DFT results

According to PBEsol, nickel incorporated on the lithium sublattice (NiLi) in ferroelectric lithium metatantalate (site fraction 1/8) has a total spin magnetic moment of the cell of 1 μ_B and a maximum spin magnetic moment on a single atom of 1.010 μ_B.
At the r2SCAN+rVV10 level, H substituting for O (site 4 of 6) in P2WO8 [P-1] (1 in 32) shows a total spin magnetic moment of the cell of 1 μ_B.
At the PBEsol level, a neutral vacancy on the gold sublattice (VAu) in Cs2Au2SnS4 [Fddd] (cell size N_atoms = 36) (remark: doubtful: it relaxed to a cell whose proportions differ from the given one's by over 8%) shows a total spin magnetic moment of the cell of 0.982 μ_B and a maximum spin magnetic moment on a single atom of 0.154 μ_B.
According to r2SCAN+D3(BJ), P substituting for O (site 4 of 10) in BaTa6O16 [Amm2] (1 in 32) has a total spin magnetic moment of the cell of 1 μ_B and a maximum spin magnetic moment on a single atom of 0.481 μ_B.